Computed values

r²SCAN+D4 run on monoclinic C18H10Se2 in P2_1/c finished: hole effective mass (harmonic mean over directions) = 1.220 m₀
vdW-DF run on GaAl4As5 in I-4m2 finished: hole effective mass (harmonic mean over directions) = 0.227 m₀
r²SCAN+D3(BJ) run on monoclinic C4H8N12O6 in P2_1/c finished: hole effective mass (harmonic mean over directions) = 2.730 m₀
TASK run on cubic BaSiCl6 in Fm-3m (remark: doubtful) finished: hole effective mass (harmonic mean over directions) = 3.546 m₀
AM05 run on orthorhombic lead magnesium zinc telluride (PbMg2ZnTe4) in Pmm2 (remark: doubtful) finished: hole effective mass (harmonic mean over directions) = 0.533 m₀
hybrid DFT (HSE06) run on Sr2AlNbO6 in Fm-3m, +2.25% biaxial strain in the (111) plane (remark: doubtful: the result may have an error that comes from the set-up or the analysis) finished: hole effective mass (harmonic mean over directions) = 1.204 m₀
DFT (PBEsol) run on Mg4SiGe3P2As6 in P1, -1.5% uniaxial strain along [001] finished: hole effective mass (harmonic mean over directions) = 0.207 m₀, E_strain = 1.094 meV per atom, applied uniaxial stress (σ > 0 for tension) = -0.984 GPa
DFT (r2SCAN) run on trigonal ordered BaAl0.5Ga0.5SnH in P3m1 finished: hole effective mass (harmonic mean over directions) = 0.135 m₀
AM05 run on Mn4Si7 in P-4c2 finished: hole effective mass (harmonic mean over directions) = 1.869 m₀
DFT (r2SCAN) run on trigonal Cd3Ga3Si2SbO14 in P321 (remark: doubtful: two programs disagree under PBEsol) finished: hole effective mass (harmonic mean over directions) = 3.381 m₀
MS2 run on rhombohedral B6As in R-3m, shear strain of +1.5% between the [0001] and [11-20] directions finished: hole effective mass (harmonic mean over directions) = 0.577 m₀, E_strain = 1.211 meV per atom, shear stress τ = 2.815 GPa
HSE06+D3 run on monoclinic SiF4 in C2/c (remark: doubtful: two programs disagree under rVV10) finished: hole effective mass (harmonic mean over directions) = 7.425 m₀
mTASK run on tetragonal lithium cadmium gallium telluride (LiCd2GaTe4) in I-42m, in the LiCd2InTe4 lattice finished: hole effective mass (harmonic mean over directions) = 0.374 m₀
DFT (r2SCAN) run on tetragonal LiAgAlInS4 in I-4, shear strain of +1.5% between the [001] and [100] directions (remark: doubtful) finished: hole effective mass (harmonic mean over directions) = 1.581 m₀
HLE17 run on rhombohedral As2S2Se in R-3m finished: hole effective mass (harmonic mean over directions) = 0.570 m₀
DFT (PBEsol) run on rhombohedral GdOH in R-3m, ε_biax = -1.5% in the (0001) plane finished: hole effective mass (harmonic mean over directions) = 0.807 m₀, maximum spin magnetic moment on a single atom = 6.775 μ_B, E_strain = 5.070 meV per atom, ⟨σ_∥⟩ (tension positive) = -4.045 GPa
DFT (PBEsol) run on cubic sodium barium phosphide (NaBaP) in F-43m (remark: doubtful) finished: hole effective mass (harmonic mean over directions) = 1.302 m₀
DFT (r2SCAN) run on monoclinic zirconium manganese oxide (ZrMnO4) in P2_1/c, P = 6 GPa (remark: doubtful) finished: hole effective mass (harmonic mean over directions) = 2.669 m₀
DFT-LDA run on tetragonal magnesium indium gallium telluride (MgInGaTe4) in I-4 finished: hole effective mass (harmonic mean over directions) = 0.221 m₀
DFT (r2SCAN) run on monoclinic ordered HfMo0.5W0.5O5 in Pm, +1% (001) biaxial strain, out-of-plane dimension fixed (remark: doubtful) finished: hole effective mass (harmonic mean over directions) = 2.867 m₀
mBEEF run on orthorhombic BeHg2SSe2 in Cmc2_1 finished: hole effective mass (harmonic mean over directions) = 0.215 m₀
HSE06+D3 run on monoclinic C4H4N8O2 in P2_1/c, +1.2% [001] uniaxial strain (remark: doubtful) finished: hole effective mass (harmonic mean over directions) = 3.779 m₀
DFT (r2SCAN) run on orthorhombic Cs2GeClBr3 in Immm finished: hole effective mass (harmonic mean over directions) = 0.199 m₀
DFT (PBEsol) run on monoclinic Pb3STeSe in C2/m, ε_biax = +1.2% in the (100) plane (remark: doubtful: the gap is so narrow that the bands may be inverted) finished: hole effective mass (harmonic mean over directions) = 0.114 m₀